crystal	space group	system	theory	VBM depth below vacuum [eV]
Au1 K1 Te2(100)	P4/mbm, #127	4.0 Å thick	SCAN+rVV10	5.14